First-principles data

We ran r²SCAN+D3(BJ)-ATM on the point defect Sn_Tl (site 1 of 2) in rhombohedral rubidium thallium bromide (RbTlBr3) (space group R-3) (1 in 6) and found that its substitution energy E_sub is -0.45 eV.